DFT results

r²SCAN on r²SCAN+rVV10 geometries gives an O atom (in CH3O3S; bonded to S, and to Si of the surface) of the adsorbed product of the step OH* + MeSO3H → O3SMe* + H2O on OH-terminated amorphous SiO2 (4.1 OH nm⁻²) (adsorbate coverage of 0.69 per nm²) (remark: one small patch, and a learned potential made the glass; the surface is metastable, as it has a lower form; the product may have lower forms) an atoms-in-molecules (AIM) charge on O in the ground state of -1.46 e, a Bader charge on O in the core-hole state, including the charge of the hole of -0.83 e and an adsorbate Bader electron gain in the core-hole state (overstates charge transfer) of 0.14.

r²SCAN on r²SCAN+rVV10 geometries predicts that a surface O atom (bonded to 3 Al, and to B of the adsorbate; 0.1 Å above the adsorbate-free surface's top heavy atom) beside intact adsorbed BF3 on bare α-Al2O3(0001) (coverage 0.73 per nm²) (remark: partly dissociated, with a bond stretched by over 18%) has an atoms-in-molecules (AIM) charge on O in the ground state of -1.66 e and a Bader charge on O in the core-hole state, including the charge of the hole of -0.95 e.

r²SCAN gives H_i-H_i in monoclinic HfO2 (P2_1/c, no. 14) (net charge 0 e) a Bader charge of one O atom 3.0 Å from the defect center of -1.36 e, a Bader charge of one Hf atom 3.0 Å from the defect center of 2.64 e, a Bader charge of one O atom 3.1 Å from the defect center of -1.36 e, a mean QTAIM charge q(Hf) of 2 atoms 3.2 Å from the centre of the defect of 2.65 e, a Bader charge of one Hf atom 3.6 Å from the defect center of 2.64 e and a Bader charge of one Hf atom 4.3 Å from the defect center of 2.65 e.